OH-terminated amorphous HfO2 (6.7 OH nm⁻²), reaction OctPO3H2 → C8H18O3P* + H* (by O-H scission; OctPO3H2 = octylphosphonic acid), 2.39 nm² slab cell, gas phase at 10 Pa by transition-state theory on rev-vdW-DF2//r2SCAN+rVV10 (remark: this method missed its lab check on sticking probabilities; a lower path may exist; one patch of a glass that a learned potential made; the product can fall back, so it assumes a further step that takes 1 s; with estimated vibrations) => log10 of the net rate per site in s⁻¹ at 150 °C, for this reaction in the absence of competing ones 4.1, log10 of the net rate per site in s⁻¹ at 250 °C, for this reaction in the absence of competing ones 3.4, log10 of the net rate per site in s⁻¹ at 350 °C, for this reaction in the absence of competing ones 1.1, log10 of the net rate per site in s⁻¹ at 450 °C, for this reaction in the absence of competing ones -1.7
bare ruthenium(0001), reaction CoCp2 → C10H9Co* + H* (by C-H scission; CoCp2 = bis(cyclopentadienyl)cobalt) at a full inhibitor layer of bis(dimethylamino)dimethylsilane (bound by SiMe2(NMe2)2 → SiC6H17N2* + ½ H2; 1.9 per nm²), 1.57 nm² slab cell, gas phase at 10 Pa by transition-state theory on optB88-vdW//r2SCAN+rVV10 (remark: not checked against measurements; the inhibitors move aside, over an unknown barrier; with estimated vibrations) => Arrhenius activation energy for reaction from the adsorbed state (250 °C) 1.11 eV, common logarithm of the forward reaction rate coefficient (per second, from the adsorbed state) at 250 °C 1.0, log10 of the back-reaction rate constant in s⁻¹ at 250 °C 5.4, log10 of the reaction probability per surface collision at 250 °C -8.3
OH-terminated amorphous SiO2 (4.1 OH nm⁻²), reaction C7H5O2* + H* → PhCOOH at a full inhibitor layer of benzoic acid (bound by PhCOOH + OH* → C7H5O2* + H2O; 3.4 per nm²), A = 1.45 nm² per cell by r2SCAN+rVV10 (remark: this method missed its lab check on layers' densities and losses; an unconfirmed saddle; one patch of a glass that a learned potential made; the slab has a lower form) => reaction barrier 0.90 eV, largest step barrier relative to a minimum on the path 0.98 eV
bare tungsten(110), reaction Y(MeCp)3 → C18H20Y* + H* (by C-H scission; Y(MeCp)3 = tris(methylcyclopentadienyl)yttrium) at a full inhibitor layer of (dimethylamino)trimethylsilane (bound by SiMe3(NMe2) → SiC5H14N* + ½ H2; 2.0 per nm²), A = 1.48 nm² per cell by r2SCAN+rVV10 (remark: the inhibitors move aside, over an unknown barrier) => C–H distance of the forming or breaking bond in the activated complex 1.53 Å, H–W distance of the forming or breaking bond in the activated complex 2.13 Å, C–W distance of the forming or breaking bond in the activated complex 2.48 Å
clean TiN(100), reaction [C6H6N]* + SiH3(NSi2H6) → NSi2H6* + [C6H6N]SiH3* at a full inhibitor layer of aniline (bound by aniline → C6H6N* + ½ H2; 4.5 per nm²), less one molecule per cell,, A = 1.78 nm² per cell by optB88-vdW//r2SCAN+rVV10 (remark: not checked against measurements; an unconfirmed saddle) => transition-state level, with the zero of energy at the separated reactants 0.65 eV, Ea from the adsorbed state 1.79 eV
bare copper(111), reaction C8H17S* + H2 → OctSH + H* at a full inhibitor layer of 1-octanethiol (bound by OctSH → C8H17S* + ½ H2; 6.1 per nm²), A = 1.48 nm² per cell by r2SCAN+rVV10 => partial charge of the reacting S atom at the transition state from Bader analysis -0.33 e